Simulation summary

[r²SCAN] oxygen vacancy near the a-HfO₂/a-SiO₂ interface (model 2), 1.2 Å into the amorphous SiO2 from interface 1, total charge 0, reaction: Si-Si + HF → Si-F + H-Si (remark: one path at one site in one model; an end point may not be fully relaxed; may include a change elsewhere in the stack; not checked against measurements): apparent activation energy relative to the separated neutral site and gas-phase HF = 1.18 eV